| Formula | Space group | Case | Method | Remark | Result | expt. |
|---|---|---|---|---|---|---|
| Zr2Si | I4/mcm | (101) surface, 6.2 Å film | LDA | - | density of states within about 0.2 eV of the Fermi level 1.034 states/eV per atom | - |
| wurtzite MgO | P63mc | - | LDA | doubtful: it includes the strain energy of another functional's geometry | formation energy -2.91 eV per atom | MgO (Fm-3m): formation enthalpy -602 kJ/mol (298 K) |
| TiPtSe4 | P-3m1 | Sc substituting for Ti, 1 in 4 | rev-vdW-DF2 | - | density of states within about 0.4 eV of the Fermi level 0.235 states/eV per atom | - |
| AlInMgO$_{4}$ | Imma, No. 74 | neutral Al monovacancy, 28-atom cell, μ$_{i}$ = μ$_{i}$(pure element) | MACE-MPA-0 (machine-learned potential) | - | formation energy 10.74 eV | - |
| SnZrSe$_{4}$ | - | neutral Sn monovacancy in a sheet, supercell size: 36 atoms | HSE06 | - | electron affinity 5.60 eV | - |
| güggenite (Cu$_{2}$MgO$_{3}$) | - | (100) face, 6.0 Å thick | PBEsol | - | work function 4.48 eV | - |
| Mo$_{3}$TaGe$_{4}$Si$_{4}$ | I4mm, No. 107 | - | MACE-MPA-0 (machine-learned potential) | - | shear modulus (Hill average) 137.4 GPa; Young's modulus (Hill average) 330.3 GPa; elastic constant C11 412.4 GPa; elastic constant C12 59.86 GPa; elastic constant C13 82.60 GPa; elastic constant C33 388.5 GPa | - |
| ZnCdLi$_{2}$P$_{2}$ | R3m, No. 160 | (11$\bar{2}$0) face, 6.3 Å thick | PBE0@PBE | - | ionization energy 5.16 eV | - |
| GaIn$_{5}$P$_{6}$ | Pm, No. 6 | substitutional Ge on the In site (site 1 of 5), 1 of 10 replaced | PET-OMat-S (machine-learned potential) | - | substitution energy 0.70 eV | - |
| orthorhombic NiTiSi | Pnma, No. 62 | (100) face, 9.1 Å thick | r²SCAN | - | theoretical band gap 0.00 eV | - |
| potassium tetrafluoroaluminate (KAlF$_{4}$) | I$\bar{4}$m2, No. 119 | (100) face, 14.6 Å thick | r2SCAN+rVV10 | - | surface energy 0.30 J/m² | - |
| Ga7AlP2As6 | R3 | - | PBEsol | - | theoretical gap between filled and empty levels 0.000 eV | - |
| cubic triniobium tin | - | neutral antisite Sn on the Nb sublattice, supercell size: 32 atoms | r²SCAN | - | density of states within about 0.4 eV of the Fermi level 0.760 states/eV per atom | - |
| CoMnTi$_{2}$ | P4/mmm, No. 123 | - | MACE-MPA-0 (machine-learned potential) | - | elastic constant C44 65.93 GPa | - |
| GeO2 | I41/amd | (001) surface, 11.4 Å film | LAK | - | theoretical band gap 0.53 eV | bulk GeO2 (rutile, P42/mnm): optical gap 5.35 eV (direct-allowed transition) |
| orthorhombic tridymite (silica) | C222$_{1}$, No. 20 | (110) face, 4.4 Å thick | PBE+D3 | - | electron affinity 2.79 eV | SiO2 (phase not stated): electron affinity 0.9 eV |
| Hf$_{2}$CN | R$\bar{3}$m, No. 166 | neutral C monovacancy, supercell size: 28 atoms | PBE | - | density of states within about 0.4 eV of the Fermi level 0.251 states/eV per atom | - |
| CoVSi | F$\bar{4}$3m, No. 216 | (110) face, 11.5 Å thick | PBE | - | mean distance to the nearest neighbour 2.294 Å; distance between the film's outermost nuclei 9.494 Å; shortest distance between two atoms 2.250 Å | - |
| cubic perovskite BTO | - | - | PBE | - | highest zone-centre vibration of the computed cell 706.9 cm⁻¹ | - |
| potassium telluride (K$_{2}$Te) | Fm$\bar{3}$m, No. 225 | neutral Te monovacancy, supercell size: 24 atoms | r²SCAN | - | theoretical widest gap near the Fermi level 1.784 eV; theoretical gap between filled and empty levels 0.762 eV | - |
| ordered In$_{0.5}$Ga$_{0.5}$Se | P$\bar{3}$m1, No. 164 | 2D sheet, 2-layer stack | PBE+D3(BJ) | - | mean distance to the nearest neighbour 2.571 Å; height between the outermost atoms 13.30 Å; mean spacing of the layers 8.287 Å | - |
| w-BN | P63mc | (10-10) surface, 11.1 Å film | revPBE | - | ionization energy 6.42 eV | - |
| Al$_{4}$Cu | Immm, No. 71 | (110) face, 9.0 Å thick | LDA | - | surface energy 0.96 J/m² | - |
| HgCdMg$_{2}$I$_{8}$ | Pm, No. 6 | - | PBE+D3(BJ) | - | energy of mixing from MgHgI4 and MgCdI4 in the P21/m structure 0.113 meV/atom | - |